CuInO$_2$ [Pna2$_1$] was studied in LMBJ, where its calculated smallest direct gap equals 0.406 eV. Within r2SCAN, Ca4Ag3AuP4 [Imm2] is found to have a mean distance from Ag to its 3 nearest neighbours of 2.488 Å. Zn2TiO4 [Fd-3m] was studied in PBEsol, where its lowest optical phonon at the zone centre (negative if imaginary) equals 104.9 cm⁻¹, its mean lattice thermal conductivity at 300 K equals 9.028 W/(m K) and its mean lattice thermal conductivity at 300 K with a single isotope of each element equals 9.135 W/(m K). LaPbSbO6 [P312] (-1% biaxial strain in the (11-20) plane) was studied in SOGGA11, where its mean electronic relative permittivity equals 3.968 and its long-wavelength refractive index (mean over directions) equals 1.992. InGaBAlP$_4$ [Pm] (-3.6% uniaxial deformation along [001]) was studied in RS-DDH, where its calculated smallest direct gap equals 1.163 eV. Within evGW@r2SCAN, SnSi$_5$ [I$\bar{4}$m2] (-1.5% uniaxial deformation along [001]) is found to have a calculated smallest direct gap of 0.886 eV. Within SevenNet-0 (machine-learned potential), PdAg$_2$ [P$\bar{3}$m1] is found to have a volume of 17 Å³/atom. Within PBEsol, Ba$_4$H$_4$At$_3$Cl [I4mm] is found to have a formation energy of -1.3 eV/atom.